Calculated properties

Q: What does PET-MAD-S 1.6 (machine-learned potential) give for tetragonal PdAu4Ag4 (001) (I4/mmm) (film thickness 6.0 Å)?
A: The specific surface energy is 1.15 J m-2.

Q: What does PBEsol give for tetragonal CaCo4As2 (P42/mnm) (remark: without LO-TO splitting)?
A: The highest Γ-point phonon frequency is 319 cm-1.

Q: What does PBEsol give for tetragonal Fe4Co3 (I4/mmm)?
A: The mean atomic volume is 11.0 Å3/atom.

Q: What does r2SCAN give for Cu-site Cd (CdCu) in θ-Al2Cu (I4/mcm) (with 6.25% cadmium)?
A: The cell parameter a is 6.060 Å, the c-axis length is 4.800 Å, the average of the 10 shortest interatomic distances from the doping site is 2.674 Å and the change in cell volume per atom is 2.041 %.

Q: What does WC give for the (100) surface of SrCa2Pd2 (P4/mbm) (7.9 Å film) (remark: doubtful)?
A: The DOS within ~0.2 eV of EF is 0.354 states/eV per atom.

Q: What does r2SCAN give for a neutral Co-on-Si antisite defect (CoSi) (site 2 of 3) in tetragonal Co2WSi3 (P-4m2) (24-atom supercell)?
A: The mean outward NN displacement Δr around the defect is 0.061 Å and the displacement d_max of the most displaced host atom is 0.068 Å.

Task: estimate the PBEsol result for a neutral vacant Te site (VTe) in tetragonal CuGa2Te4 (P-42m) (28-atom supercell, referenced to the pure elements).
Answer: energy of formation 1.53 eV

Q: What does r2SCAN give for Mo-site In (InMo) (site 2 of 2) in trigonal ZrWMo2S8 (P3m1) (sublattice concentration 1/8)?
A: The DOS within ~0.4 eV of EF is 0.236 states/eV per atom.

Q: What does HSE03 give for the (010) surface of Ba2AuCu (Amm2) (9.1 Å film)?
A: The E_vac − EF is 2.69 eV.

Q: What does PBEsol give for orthorhombic Nb4W2Co8CuAg (Fmmm)?
A: The DOS within ~0.4 eV of EF is 0.926 states/eV per atom and the mixing energy relative to Nb2WCo4Ag and Nb2WCo4Cu in the Pmmm structure is 4.484 meV atom⁻¹.

Task: estimate the r2SCAN result for SnSi6CGe6 (Cm).
Answer: cell parameter a 16.72 Å, length of lattice vector b 3.850 Å and c-axis length 9.474 Å

Task: estimate the r2SCAN result for orthorhombic SrNiGe2 (100) (Cmmm) (film thickness 6.2 Å).
Answer: DOS within ~0.2 eV of EF 0.504 states/eV per atom

Task: estimate the PET-OMat-S (machine-learned potential) result for hexagonal Ni2Sn3 (P63/mmc).
Answer: mean atomic volume 19.2 Å3/atom

Q: What does PBEsol give for rhombohedral NiCuAl2 (R3m)?
A: The formation enthalpy is -0.11 eV/atom.

Q: What does mBEEF give for Zr-site Li (LiZr) in rock salt ZrN (Fm-3m) (with 6.25% lithium)?
A: The DOS within ~0.4 eV of EF is 0.311 states/eV per atom.

Q: What does PBEsol give for monoclinic La2Rh2Zn (001) (C2/c) (film thickness 7.7 Å)?
A: The specific surface energy is 1.43 J m-2.